yttrium scandium aluminum nitride YSc4AlN6 (C2/m, no. 12) / SCAN (remark: doubtful: it includes the strain energy of another functional's geometry) / energy of mixing from YSc5N6 and YAl5N6 in the C2/m structure: 62.92 meV/atom